Calculated properties

r²SCAN+rVV10 gives Cs3AgS2 (R-3c) a static dielectric constant of 6.4.
When Bi0.5Na0.5TiO3 (alloy, perovskite, rhombohedral, R3c) is measured, the static permittivity is 705 (ceramic, 298 K, at 100 kHz, 95% dense, LCR meter). r²SCAN+rVV10 predicts that sodium bismuth titanium oxide (NaBiTi2O6) (Cmc2_1) has a static dielectric constant of 43.5.
In the lab, CdCr2S4 (Fd-3m) shows a static permittivity of 9.66 (spinel, 79 K). PBEsol+U predicts that spinel CdCr2S4 has a static dielectric constant of 11.6.
r²SCAN gives C4N3Na (R-3c) a static dielectric constant of 4.3.
r²SCAN+rVV10 gives H2O2Pb (Fdd2) a static dielectric constant of 17.0.
In the lab, AlPO4 (phase not stated) shows a static permittivity of 3 (microwave dielectric ceramic). r²SCAN+rVV10 predicts that AlPO4-34 (R-3) has a static dielectric constant of 2.7.
r²SCAN+rVV10 gives F4H2Mg (P2_1/c) a static dielectric constant of 4.4.
PBE+U gives layered LiO2V a static dielectric constant of 16.4.
When O2Zr (phase not stated) is measured, the static permittivity is 25 (gate dielectric). r²SCAN predicts that ferroelectric orthorhombic O2Zr has a static dielectric constant of 25.8.
HSE06 predicts that H7Li4N3 (P1) has a static dielectric constant of 5.9.
HSE06+D3 gives AsCdClO2 (P1) a static dielectric constant of 9.6.
r²SCAN predicts that C2LaLiN4 (I4/mcm) has a static dielectric constant of 13.9.
r²SCAN gives F8GePd (C2) a static dielectric constant of 6.4.
PBEsol+U predicts that strontium iron zirconium oxide (Sr4Fe3ZrO12) (R-3) has a static dielectric constant of 45.9.
r²SCAN+U predicts that ZrSnF6 (R-3) has a static dielectric constant of 17.2.
r²SCAN+rVV10 predicts that ScOBr (Pmmn) has a static dielectric constant of 8.8.